formula  symmetry  system  functional  remark  result
La2O3(0001) (hexagonal, hydroxylated, 10.0 OH/nm²)  -  Cl atom (in Cl5Si2; bonded to Si; accepting an H bond from O; one of 4 alike) of the adsorbed product of the step O-H* + Si2Cl6 → O-Si(SiCl3)Cl2* + HCl (SiCl3 = trichlorosilyl), areal coverage of 0.83 per square nanometer  r2SCAN+rVV10  one of several forms of this termination; the surface is metastable, as it has a lower form; the product may have lower forms  internuclear distance of the chlorine-silicon bond 2.14 angstrom; H···acceptor distance of the hydrogen bond accepted from O 2.33 angstrom; height above the topmost non-hydrogen atom of the adsorbate-free surface 2.2 angstrom
uncovered (110) face of molybdenum  -  surface Mo atom (bonded to 10 Mo, and to Hf of the adsorbate; 0.1 Å below the adsorbate-free surface's top heavy atom) beside intact adsorbed Hf(OEt)4, areal coverage of 0.65 per square nanometer  r2SCAN ΔSCF on r2SCAN+rVV10 geometries  its lab check passed, but had no case like this  Mo 3d5/2 binding energy (referenced to the Fermi level, calibrated to one measured line) 227.37 eV; molybdenum 3d5/2 core-electron binding energy shift (ΔCEBE) from the same level in the substrate -0.53 eV; initial-state component of the Mo 3d5/2 binding energy shift with respect to the substrate line -0.49 eV; core-hole screening contribution to the Mo 3d5/2 BE shift relative to the substrate signal -0.04 eV
diffusion of the pair of substitutional S and a vacancy on Si sites along the Σ5 (210)[001] symmetric tilt grain boundary in fluorite NiSi2  -  -  RPBE  not checked against measurements  energy of the defect at the boundary minus that of the same defect in bulk NiSi2 -0.92 eV
gas-phase ligand exchange via proton transfer HfI4 + HN(CH3)2 → Hf(N(CH3)2)I3 + HI  -  -  ωB97X-D3(BJ)  -  reaction entropy ΔS_r (298 K, 1 bar) 0.6 J/(mol K); reaction zero-point energy change ΔE_ZPE -15.4 kJ mol⁻¹
α-Al2O3  R-3c  Ru on Al's site, charge 0, spin 1/2, about C3 symmetry, nucleus: Al with 6 O at 1.85 to 1.97 Å, 2.81 Å from the atom with the most spin, mean of 3 alike  DD-PBE0 on HSE06 geometries  the isotropic part lacks core polarization  ²⁷Al Fermi contact coupling A_iso 4.52 MHz; ²⁷Al anisotropic hyperfine constant b (A∥ = a + 2b) 0.79 MHz
•Ga≡N3 defect near the interface of SiO2 on polar-face Al0.25Ga0.75N  -  0.6 Å into the Al0.25Ga0.75N from interface 1, the metal face, (0001), of Al0.25Ga0.75N against SiO2, total charge 0, reaction: among the atoms of Ga• + HCl, a step that breaks Ga-Cl, Ga-H, Ga-O and Cl-H and forms Al-Cl and O-H  r²SCAN  one path at one site in one model; a more direct path may be much lower; may include a change elsewhere in the stack; only H's modes are counted, with one too many at the saddle; not checked against measurements  forward-barrier shift from zero-point motion with hydrogen 0.000 eV; forward-barrier shift from zero-point motion with deuterium 0.000 eV; zero-point energy correction to the reverse barrier for hydrogen -0.150 eV; ZPE(transition state) − ZPE(final state) for deuterium -0.106 eV; ΔE_ZPE (reaction, H) 0.150 eV; zero-point energy contribution to ΔE of reaction, with deuterium 0.106 eV
rhombohedral AlLaO3  -  Y-on-La substitution, using elemental reference phases for the atomic chemical potentials  rev-vdW-DF2 with HSE06 band edges  not checked against measurements  formation energy for E_F in the middle of the band gap 0.26 eV; lowest-formation-energy charge state at midgap 0.00 e
HfO2(-111) (monoclinic, hydroxylated, 2.3 terminal OH nm⁻² + 2.3 bridging OH nm⁻²)  -  C atom (bonded to 3 H and Zn) of intact adsorbed ZnMe2, areal coverage of 0.76 per square nanometer  r2SCAN on r2SCAN+rVV10 geometries  -  atoms-in-molecules (AIM) charge on C in the ground state -0.43 e; C Bader charge (core-hole state, incl. hole charge) -1.22 e; adsorbate's uptake of Bader electrons in response to core ionisation (overstates the charge transfer) 0.16
CuInP2S6-type monolayer of AgBiP2Se6 at the transition state of uniform reversal with its dipole like the polar form's  -  polar form with dipole up, applied vertical field D/ε0, positive upward, atoms fixed  LDA  not checked against measurements  energy relative to its polar form at -2 V/nm 61.56 meV per 10-atom cell; energy relative to its polar form at -1 V/nm 65.90 meV per 10-atom cell; energy relative to its polar form at -0.4 V/nm 68.42 meV per 10-atom cell; energy relative to its polar form at 0 V/nm 70.06 meV per 10-atom cell; energy relative to its polar form at 0.4 V/nm 71.68 meV per 10-atom cell; energy relative to its polar form at 1 V/nm 74.05 meV per 10-atom cell
V_O near the a-HfO2/1L-MoS2 interface  -  z = 1.6 Å into a-HfO2 (z = 0 at interface 2), bonding neighbors: 3 Hf  HISS  one site in one model; shallow levels aren't counted; the defect moves or rebonds away from this site; a lower structure may be missing  energetically favored charge state across the whole bandgap of monolayer (ML) MoS2 2 e
Mo(110)/w-Al0.67Sc0.33N(0001)/Mo(110) capacitor in short circuit  -  8 cation planes thick, ordered alloy with zigzag chains of the rarer cation, bcc Mo strained to fit the film, abrupt single-domain model, with Hf in place of all the outermost cations at its top interface, polarized away from the top interface  r2SCAN+rVV10  not checked against measurements  P_⊥(mid-film)/P_⊥(bulk) 103 %
non-crystalline La2Si2O7  -  reaction Si-O + HBr → Si-Br + H-O of one molecule with one Si-O bond, one site chosen for a low-lying TS, bond length 1.61 Å, attacked Si neighbors: 4 O, leaving O neighbors: 1 Si + 2 La, angles to the bond: 97°, 113°  PBE0-D3(BJ) on r2SCAN+rVV10 geometries  the same calculation in r2SCAN+rVV10 missed its lab check on reaction energies; a learned potential made the glass; other bonds change too; the search is unsure in glasses with a metal; the molecule splits at another bond first; the attacked bond doesn't fully break  ΔE_r with respect to the isolated gas molecule and the empty glass host (exothermic if < 0) 0.08 eV
amorphous In-Ga oxide (In:Ga = 1:2)  -  O atom (bonded to 3 Ga at 1.86 to 1.92 Å), defect-free, quenched sample 5  HSE06 on r2SCAN geometries  such values missed their lab check; a learned potential made the glass  ¹⁷O QCC (C_Q) 6.64 MHz
a-InGaZnO (In:Ga:Zn = 3:1:2)  -  O atom (neighbours Ga at 1.85 Å (which has 4 O), Zn at 1.92 Å (3 O), In at 2.05 Å (5 O), Zn at 2.49 Å (6 O); 2.87 Å from the defect) at an O vacancy holding one H (charge +1; as H on metal; the missing O was bonded to 1 In and 2 Zn; nearest metals Zn at 1.9 Å, Zn at 2.0 Å, In at 2.1 Å, In at 3.3 Å and Ga at 3.4 Å)  r2SCAN ΔSCF  not checked against measurements; a learned potential made the glass; without the cell's charged background, about 0.2 eV higher per unit of positive charge  O 1s core-level binding energy shift relative to the O average in the defect-free film 0.59 eV
one F atom on free-standing monolayer h-BN with a four-atom hole (one N and its three neighbours) whose 6 rim atoms each carry one H  -  -  rev-vdW-DF2 on r2SCAN+rVV10 geometries  barely checked against measurements  BE at the most stable site (vs. gas-phase atom, positive if bound) 2.41 eV; adsorption energy vs ½ F2 at the lowest-energy site -1.23 eV; deepest-site energy with respect to the adsorbed atom on the undefected layer -0.33 eV
Si-O bond breaking by H3PO4(aq) in SiO2 modeled as a Si(OH)3-OSi(OH)3 cluster  -  2 additional explicit water molecules, 1 M etchant, associative pathway, not the lowest path found  PBE0-D3(BJ)/SMD//B3LYP-D4  this method missed its lab check  Δ‡G at 25 °C (greatest increase from the reactants or any preceding local minimum) 71.2 kJ mol⁻¹
extra Ag atom in organosilicate glass (SiCOH), CH2 bridge fraction 25%  -  net charge +1, mean of the cells  RPA on r2SCAN's orbitals  not checked against measurements; the glass is a bond-switching model; from 1 of 3 cells  Δ(migration barrier) vs r2SCAN, 10 Å from the lowest-energy site 0.03 eV
P on Ge's site with added H near the interface of GeO2 on Ge(001)  -  3.6 Å into the Ge from interface 1  HISS  one site in one model; the passivant doesn't stay bonded at the defect; not checked against measurements  detachment energy of hydrogen as a free atom, with the charge state staying at -1 1.42 eV
HF2⁻ cleavage of the Si–H bond of SiH2(NH2)–H in water, a hydrogen-rich nitride or polysilazane cluster model  -  3 additional explicit water molecules, 1 M etchant, associative pathway, not the lowest path found  r2SCAN-D4/SMD//B3LYP-D4  this method missed its lab check  Δ‡G at 25 °C (greatest increase from the reactants or any preceding local minimum) 56.3 kJ mol⁻¹
Zn substituting for Ir at the Σ3 (112)[1-10] symmetric tilt grain boundary in CsCl-type IrAl  -  one solute atom per 0.88 nm²  RPBE  not checked against measurements  energy change on moving the solute from a substitutional site in bulk IrAl to the most stable segregation site -0.80 eV
reaction Ti(CH3CH(CH3)O)4* → Ti(CH3CH(CH3)O)3(CH3C(CH3)O)* + H* on Si/Ti-terminated Ti5Si3(0001)  -  -  harmonic transition-state theory on r2SCAN+rVV10//rev-vdW-DF2  the same calculation in rev-vdW-DF2 missed its lab check on barriers; run without spin, with rev-vdW-DF2's change with spin added; the program warned about an electronic state  log10 of the forward rate coefficient in s⁻¹ at 200 °C 7.4; log10 of the forward rate coefficient in s⁻¹ at 300 °C 8.3; log10 of the forward rate coefficient in s⁻¹ at 400 °C 9.0; log10 of the reverse reaction rate per site in s⁻¹ at unit coverages and 300 °C 3.7; log10 of the reaction probability per gas-surface collision at 300 °C 0.0
ZrN  Fm-3m  free-standing 1.13 nm thick (110) film, 7 atomic layers, 300 K, current along [1-10]  RPBE on rescaled r2SCAN geometries  not checked against measurements  width-normalised Sharvin conductance G_Sh/W 11.2 G₀/nm; Sharvin conductance per unit cross section G_Sh/A 0.758 ×10¹⁵ S/m²; ballistic conductance per unit area relative to bulk 0.681; electrical conductivity normalized to the bulk value for the same constant relaxation time 0.407; majority-spin fraction of the ballistic conductance 55 %
w-AlN  -  defect pair of a Ge-on-Al substitution and the N self-interstitial, charge +1, Cs symmetry, local vibrational mode: the only one, mainly a stretch of N-N  r²SCAN  -  change in harmonic vibrational frequency on ¹⁵N labelling of the ¹⁴N atom of the defect -20.5 cm-1; Δω_harm (¹⁴N → ¹⁵N, one N at 1.35 Å from the defect N) -21.8 cm-1
a-Ga-Zn-O (cation ratio Ga:Zn = 2:1)  -  O atom (bonded to 2 Ga and 1 Zn; 3.50 Å from the defect) at interstitial H (charge -1; as a hydroxyl; nearest metals Zn at 2.3 Å, Ga at 2.4 Å, Ga at 2.5 Å, Zn at 2.6 Å and Ga at 3.3 Å)  HSE06 on r2SCAN geometries  such values missed their lab check; a learned potential made the glass; it may ionize in a larger cell; metals trap two of the electrons; the sign means little, as η is near 1  ¹⁷O QCC (C_Q) 6.03 MHz
uncovered (111) face of iridium  -  intact adsorbed GeCl4, areal coverage of 0.98 per square nanometer  r2SCAN on r2SCAN+rVV10 geometries  partly dissociated, with a bond stretched by over 18%; at best metastable, as a reacted form is lower  WF after adsorption 5.72 eV
anatase TiO2  I41/amd  N on O's site, net spin 0 μB at charge +7 and 1 μB at charge +6  HSE06  it has rearranged away from the named sites; the same atoms are lower as another defect; one charge is never the lowest (negative U); an unsure charge correction; one vibration describes it poorly; from an extrapolated curve; such values missed their lab check  Huang-Rhys parameter for charge state +6, from the relaxed geometry of charge state +7 45
otherwise H-terminated Ge(001)-(2×1)  -  reaction SnH2* → Sn* + H2(g) (elimination from an adsorbed fragment; the group's H leaves with one of its own H atoms) bridging neighbouring atoms of two dimers in one row (Ge and Ge), cell cross-section 2.56 nm² parallel to the surface  HSE06-D3(BJ)//r2SCAN+rVV10  not checked against measurements  energy barrier 1.67 eV; reverse barrier from the adsorbed products 1.30 eV
the gas-phase protolysis Ta(CH3O)2Cl3 + CH3OH → Ta(CH3O)3Cl2 + HCl  -  -  ωB97M-V//ωB97X-D3(BJ)  this method missed its lab check on transition metals' reaction enthalpies  ΔH_rxn at 298 K -12.1 kJ mol⁻¹; Gibbs free energy of reaction at 100 °C and 1 bar -5.7 kJ mol⁻¹; Gibbs free energy of reaction at 200 °C and 1 bar -3.7 kJ mol⁻¹; Gibbs free energy of reaction at 300 °C and 1 bar -1.8 kJ mol⁻¹; Gibbs free energy of reaction at 400 °C and 1 bar 0.0 kJ mol⁻¹
a-InGaZnO (In:Ga:Zn = 5:1:3)  -  O atom (bonded to 1 Ga and 3 Zn; 2.57 Å from the defect) at interstitial H (charge -1; as H on metal; nearest metals Zn at 1.7 Å, In at 1.9 Å, Zn at 2.5 Å, Ga at 2.9 Å and In at 3.2 Å)  r²SCAN  such values missed their lab check; a learned potential made the glass; usually not the lowest form at this charge  ¹⁷O QCC (C_Q) 2.34 MHz; asymmetry parameter η of the electric field gradient tensor 0.58
bond scission in SiFI* yielding SiI* + F* on Si-terminated HfSi(210) (axes chosen so that b < c < a)  -  -  r2SCAN+rVV10//rev-vdW-DF2  not checked against measurements  reaction energy with each species adsorbed separately -0.20 eV
monoclinic ZrO2  P21/c  Nb on Zr's site next to Si on Zr's site, in its lowest form at each charge  HSE06  the supercell may bias an open shell's anisotropy; its two charges lie on unlike sites or axes; not checked against measurements  defect level E(0/-1) − E_v, hydrostatic strain with ΔV/V₀ = -1.5% 4.536 eV; defect level E(0/-1) − E_v, hydrostatic strain with ΔV/V₀ = +1.5% 4.433 eV; (0/-1) charge transition level above the VBM at -2% biaxial strain in the (001) plane 4.701 eV; (0/-1) charge transition level above the VBM at +2% biaxial strain in the (001) plane 4.302 eV; CTL (0/-1) referenced to the valence band edge at -1% strain, uniaxial loading along [100] 4.511 eV; CTL (0/-1) referenced to the valence band edge at +1% strain, uniaxial loading along [100] 4.440 eV
Zn2SnO4 (P4122) with Hf on 6.25% of the Zn sites (1.5×10²¹ cm⁻³)  -  periodic array of neutral dopants, site beside 6 O, at the undoped r2SCAN lattice, site symmetry 2, no spin-orbit coupling  TASK on r2SCAN geometries  the same calculation in HSE06 missed its lab check; another form is close in energy, and other methods may prefer it  height of the Fermi level above the valence band top 4.555 eV; upward shift of the absorption onset energy 1.663 eV; optical effective mass of electrons m*_opt 0.662 m_e; unscreened plasma energy ħω_p 2.54 eV